First-principles data

amorphous InGaZnO4 (cooled at 270 K/ps), Ga atom (with a share of the trapped electrons; neighbours O at 1.86, 1.93 and 1.97 Å; nearest metal In at 2.60 Å; 2.41 Å from the defect) at an O vacancy holding one H (charge -1; as H on metal; the missing O was bonded to 1 In, 1 Ga and 2 Zn; nearest metals Ga at 1.9 Å, Zn at 2.1 Å, In at 2.3 Å, Ga at 2.4 Å and Zn at 2.5 Å) by LAK on r2SCAN geometries (remark: such values missed their lab check; a learned potential made the glass; metals trap two of the electrons, and in HSE06 such forms are almost never as stable as charge +1) → gallium-71 quadrupolar coupling C_Q -20.5 MHz, EFG asymmetry parameter η 0.60
gas-phase EI fragmentation SbHCl₂ + e⁻ → [SbHCl]⁺ + Cl + 2e⁻ by B2GP-PLYP-D3(BJ)//ωB97X-D3(BJ) (remark: not checked against measurements) → E_th (thermochemical, 0 K) 11.68 eV
the reaction CH3N(CH3)CH2CH2NCH3* → CH3N(CH3)CH2CH2NCH2* + H* on Si-terminated CoSi2(111) by harmonic transition-state theory on rev-vdW-DF2 (remark: this method missed its lab check on barriers) → log10 of the rate constant of the forward reaction in s⁻¹ at 200 °C 1.4, log10 of the rate constant of the forward reaction in s⁻¹ at 300 °C 3.5, log10 of the rate constant of the forward reaction in s⁻¹ at 400 °C 5.0, log10 of the backward rate constant in site⁻¹ s⁻¹ at 300 °C and unit coverages 6.3
bare Cu(100), ordered monolayer of the carboxylic acid C19H38O2 (R-COOH → RCOO* + ½ H2, R = octadecyl), 4.51 molecules per nm², 2 per cell by BEEF-vdW on rev-vdW-DF2 geometries (remark: not checked against measurements) → per-molecule reaction energy ΔE_r (from the uncoated surface and gaseous reactant, ΔE_r < 0 favorable) -2.01 eV, Φ_bare 4.73 eV
silanol-terminated SiO₂ (α-cristobalite, (101) face) with 4.9 single ≡Si–OH sites per nm², N atom (in C6H19N3OTa; bonded to 2 C and Ta; N-C 1.45 to 1.46 Å, N-Ta 2.00 Å) of the adsorbed product of the step O-Ta(NMe2)4* + H2O → O-Ta(NMe2)3(OH)* + HNMe2 (earlier: Ta(NMe2)5 binds at O-H and loses NMe2 as HNMe2), adsorbate coverage of 0.61 per nm² by r2SCAN+rVV10 (remark: the product may have lower forms) → vertical position with respect to the top non-H surface atom prior to adsorption 2.5 angstrom
surface-bound AlH(MeNC(Me)NMe) on Co(0001), Me-amd: N,N'-dimethylacetamidinate by RPBE//rev-vdW-DF2 (remark: the same calculation in rev-vdW-DF2 missed its lab check) → ΔE_f [Al(s), CH₄(g), NH₃(g), H₂(g) reference] 3.39 eV
amorphous 2:2:1 indium-gallium-zinc oxide, O atom (of a hydroxyl; neighbours Zn at 2.00 Å (which has 4 O), In at 2.18 Å (6 O); H at 0.976 Å; 0.98 Å from the defect) at interstitial H (charge +1; as a hydroxyl; nearest metals Zn at 2.4 Å, Zn at 2.4 Å, In at 2.7 Å, In at 3.4 Å and Ga at 3.5 Å), 1 eV broadening applied, energy calibrant: measured ZnO peak by r2SCAN with a full core hole (remark: such values missed their lab check; a learned potential made the glass) → oxygen K-edge photoabsorption onset (defined by σ reaching 0.25 Mb) 533.15 eV, centre of gravity of the oxygen K-edge X-ray absorption spectrum over 528–548 eV 538.98 eV, O K-edge XANES peak energy (peak 1 of 3) 535.6 eV, energy of the 2nd of 3 maxima in the oxygen K-edge X-ray absorption spectrum 538.1 eV, O K-edge absorption peak energy (3rd of 3 peaks) 542.1 eV
bixbyite In₂O₃, oxygen–indium divacancy, charge 0, spin 1/2, on the In site with 6 O at a mean 2.19 Å, about C1 symmetry, nucleus: In with 6 O at 2.09 to 2.22 Å, 2.17 Å from the atom with the most spin by PBEsol on HSE06 geometries (remark: this charge is never the stable one) → indium-115 quadrupole coupling constant eQV_zz/h -137 MHz, spin density integrated over the atom's Voronoi cell -0.007 electrons
O(2×2)/Ru(0001) (θ = 0.25 ML, hcp hollow), reaction HfCl4 → HfCl3* + Cl* (dissociative adsorption), 1.01 nm² surface cell by transition-state theory on r2SCAN+rVV10 (remark: this method missed its lab check on barriers) → log k (base 10, s⁻¹) referenced to the adsorbed state, T = 100 °C 7.7, log k (base 10, s⁻¹) referenced to the adsorbed state, T = 200 °C 8.7, log k (base 10, s⁻¹) referenced to the adsorbed state, T = 300 °C 9.4, log k (base 10, s⁻¹) referenced to the adsorbed state, T = 400 °C 9.9
gas-phase MoClBr fragmenting into MoBr and atomic chlorine by B2GP-PLYP-D3(BJ)//ωB97X-D3(BJ) (remark: not checked against measurements) → bond dissociation energy D_0 3.92 eV
the reaction CH3C(CH3)CH3* → CH3C(CH2)CH3* + H* on N/Ti-terminated TiN(100) by harmonic transition-state theory on r2SCAN+rVV10//rev-vdW-DF2 (remark: the same calculation in rev-vdW-DF2 missed its lab check on barriers; a much lower path may exist) → log10 of the rate constant of the forward reaction in s⁻¹ at 200 °C -0.9, log10 of the rate constant of the forward reaction in s⁻¹ at 300 °C 1.8, log10 of the rate constant of the forward reaction in s⁻¹ at 400 °C 3.7, log10 of the backward rate constant in site⁻¹ s⁻¹ at 300 °C and unit coverages 5.3
otherwise H-covered Si(001) with a (2×1) reconstruction, reaction SiH3CH3(g) → SiH3* + CH3* (dissociative adsorption) at the two atoms of one dimer (bare Si and bare Si), 2.36 nm² surface cell by HSE06-D3(BJ)//r2SCAN+rVV10 with a ωB97M-V cluster correction (remark: not checked against measurements) → adsorption energy before reaction (negative if bound) -0.55 eV, reaction energy ΔE, separated reactants → product -2.42 eV
reaction Pt(MeCp)(CH3)* → Pt(CH3)* + (MeCp)* on Pt(111) by optB88-vdW//rev-vdW-DF2 (remark: the same calculation in rev-vdW-DF2 missed its lab check) → barrier height from the adsorbed reactant to the transition state 0.52 eV
gaseous SiClBrI, name: bromochloroiodosilyl radical by ωB97X-D3(BJ) → internuclear separation R(Si–Cl) 2.043 angstrom, internuclear separation R(Si–Br) 2.204 angstrom, internuclear separation R(Si–I) 2.410 angstrom, Br-Si-Cl bond angle 109 °, Br-Si-I bond angle 110 °, Cl-Si-I bond angle 110 °
B2 AlRu, substitutional scandium on the aluminum site by DFT (PBEsol) (remark: not checked against measurements) → triply degenerate eigenvalue of the elastic dipole tensor (> 0 for dilatation of the crystal) 7.7 eV
the reaction cyclo[CH(SiH3)CHCHCHCH]* → cyclo[CH(SiH2)CHCHCHCH]* + H* on Si-terminated MnP-type RhSi(011) (axes b < a < c) by r2SCAN+rVV10//rev-vdW-DF2 (remark: the same calculation in rev-vdW-DF2 missed its lab check; a pose with a barely broken bond is lower; the barrier may be too low, as DFT didn't follow the whole path; it probably has a faster way to split) → barrier height from the adsorbed reactant to the transition state 0.11 eV
I–W pair (neutral atoms, isolated), ΔE = E_pair − ΣE_atom, lowest electronic state identified by scalar-relativistic LDA (remark: not checked against measurements; lacks spin-orbit coupling, which matters here) → pair potential V(r) at r = 1.2 Å 129.7 eV, pair potential V(r) at r = 1.3 Å 85.96 eV, pair potential V(r) at r = 1.4 Å 57.06 eV, pair potential V(r) at r = 1.5 Å 36.69 eV, pair potential V(r) at r = 1.6 Å 23.11 eV, pair potential V(r) at r = 1.8 Å 7.447 eV
Al₃Ni₅ [Cmmm], with b the longer of the a and b axes by r2SCAN meta-GGA → lattice parameter along the a axis 6.5772 angstrom, b 7.4016 angstrom, c-axis length 3.7279 angstrom
Ti–Hg pair (neutral atoms, isolated), ΔE = E_pair − ΣE_atom, lowest electronic state identified by scalar-relativistic r2SCAN (remark: not checked against measurements; r2SCAN's free Ti atom has a configuration that isn't the lowest in CCSD(T)) → pair potential V(r) at r = 1 Å 170.3 eV, pair potential V(r) at r = 1.1 Å 110.5 eV, pair potential V(r) at r = 1.2 Å 72.89 eV, pair potential V(r) at r = 1.3 Å 48.89 eV, pair potential V(r) at r = 1.4 Å 33.34 eV, pair potential V(r) at r = 1.5 Å 22.69 eV
amorphous Ga-Zn mixed oxide with a molar Ga-to-Zn ratio of 5:1, Ga atom (neighbours O at 1.88, 1.88, 2.03 and 2.06 Å; nearest metal Ga at 2.85 Å; 2.18 Å from the defect) with the most spin in its sphere at an O vacancy holding two H (charge +1; as one H on metal and a hydroxyl; the missing O was bonded to 3 Ga; nearest metals Ga at 1.8 Å, Ga at 1.9 Å, Ga at 2.3 Å, Zn at 2.8 Å and Ga at 3.0 Å) by LAK on r2SCAN geometries (remark: not checked against measurements; a learned potential made the glass; the isotropic part lacks core polarization; this form is never the stable one in HSE06) → isotropic hyperfine parameter for ⁶⁹Ga 2982 MHz, principal hyperfine parameter A_ii(⁶⁹Ga), smallest by absolute value 2909 MHz, gallium-69 principal hyperfine parameter A of intermediate magnitude 2914 MHz, gallium-69 principal hyperfine parameter A of largest magnitude 3124 MHz
reaction Mo(PhMe)2* → Mo(cyclo[C(CH2)CHCHCHCHCH])(PhMe)* + H* on Mo(110) by r2SCAN+rVV10//rev-vdW-DF2 (remark: this method puts whole depositions too far uphill) → ΔE_rxn (species adsorbed separately) -3.96 eV
(OH + H)/Si₀.₅Ge₀.₅(100) (one Si–OH and one Ge–H per dimer, alternate sides of the row), etch step (*Ge)(*GeH)(*Si)Si(OH) + HF(g) + H2O(g) → (*Ge)(*GeH)(*Si)SiF + H2O(g) + H2O(g) (HF replacing OH, with H2O as the proton's relay), Si site, nearest neighbors before the step: O 1.66 Å, Si 2.36 Å, Ge 2.40 Å, Ge 2.47 Å, bond broken: 1.66 Å, cell area: 1.22 nm² by HSE06-D3(BJ)//r2SCAN+rVV10 with a ωB97M-V cluster correction (remark: r2SCAN+rVV10 missed its lab check on barriers; one random arrangement of the alloy; the saddle covers only part of the step) → E_act (adsorbed reactants → TS) 0.58 eV, ΔE‡ measured from the separated reactants -0.61 eV, activation energy of the reverse reaction starting from the adsorbed products 0.55 eV, overall energy barrier (largest increase from any state to a subsequent one, including desorption) 0.79 eV
gas-phase dissociative electron attachment e⁻ + BMe2(SMe) → BMe(SMe)⁻ + CH3 by CCSD(T)//ωB97X-D3(BJ) (remark: not checked against measurements) → E_th (thermochemical, 0 K) 3.75 eV
wurtzite ZnO containing 25 at.% beryllium relative to total cations, (0001) layer biaxially strained by +1%, one Zn₃₆Be₁₂O₄₈ quasirandom cell, no configurational averaging by r2SCAN+rVV10 (remark: not checked against measurements) → static k value perpendicular to the c-axis at fixed strain 8.83, κ_33 (static, fixed strain) 9.84
an isolated pair of neutral K and Ni atoms, lowest electronic state found, the interaction energy over the bare nuclei's repulsion by scalar-relativistic r2SCAN (remark: not checked against measurements) → ratio of the interatomic potential to the unscreened nuclear Coulomb repulsion at 1.1 Å 0.00565, ratio of the interatomic potential to the unscreened nuclear Coulomb repulsion at 1.2 Å 0.00376, ratio of the interatomic potential to the unscreened nuclear Coulomb repulsion at 1.3 Å 0.00243, ratio of the interatomic potential to the unscreened nuclear Coulomb repulsion at 1.4 Å 0.00151, ratio of the interatomic potential to the unscreened nuclear Coulomb repulsion at 1.5 Å 0.000901, ratio of the interatomic potential to the unscreened nuclear Coulomb repulsion at 1.6 Å 0.000516
NW [Pm-3m], hydrogen hopping between interstitial positions, over-barrier hopping only by r2SCAN + harmonic transition-state theory (remark: not checked against measurements) → log10 of the diffusion coefficient in m²/s at 100 °C -30.0, log10 of the diffusion coefficient in m²/s at 400 °C -19.0, log10 of the diffusion coefficient in m²/s at 800 °C -13.9, activation energy for diffusion from the Arrhenius slope at 400 °C 1.83 eV, base-10 logarithm of the Arrhenius prefactor for diffusion in m²/s at 400 °C -5.3
gas-phase conversion of ReF₆ to Re(SiH₃)F₅ via silylation by SiH₄ with release of HF by r2SCAN-D4//ωB97X-D3(BJ) (remark: not checked against measurements; strong spin-orbit coupling is left out) → ΔH of reaction at 298 K 78.1 kJ/mol
gas-phase ligand exchange Ni(CH2CHCH2)Cp + SiH3N(CH3)2 → Ni(N(CH3)2)Cp + SiH3CH2CHCH2 by PBE0-D3(BJ)//ωB97X-D3(BJ) (remark: not checked against measurements) → H(TS) − H(separated reactants) at 298 K on the triplet (S = 1) surface 100.1 kJ/mol
gas-phase reaction Al(N(CH3)2)2(iPr-amd) → Al(N(CH3)2)2 + iPr-amd, iPr-amd: N,N'-diisopropylacetamidinate by RPBE//PBE0-D3(BJ) (remark: not checked against measurements) → molar reaction enthalpy at 298 K 394.3 kJ/mol
Janus H-WSTe monolayer (S-W-Te, Te facing up) on a single MoSe₂ layer in AbA CaC registry, stacking written from the bottom layer up, anion sites capitalized, lattice mismatch fully accommodated by strain by rev-vdW-DF2 (remark: not checked against measurements) → E_v vs. top-surface vacuum level -3.854 eV, E_CBM − E_vac (top side) -3.277 eV
Si substituting for Co at the coincidence interface of Si-terminated CoSi2(111) with Si-terminated 3C-SiC(111), substituting for Co 1.9 Å from the interface plane, one antisite atom per 1.10 nm², matched at 9:13 surface cells, rotated by 13.9°, SiC strained by 1.5% and 1.5% by r2SCAN meta-GGA (remark: not checked against measurements; an idealized interface, with no sites tried inside the SiC) → segregation energy relative to a substitutional site in bulk CoSi₂ (negative = favorable segregation) -0.13 eV
gas-phase dissociative electron attachment e⁻ + TiCl3(NEtMe) → TiCl2(NEtMe)⁻ + Cl by B2GP-PLYP-D3(BJ)//ωB97X-D3(BJ) (remark: not checked against measurements) → E_th (thermochemical, 0 K) 3.25 eV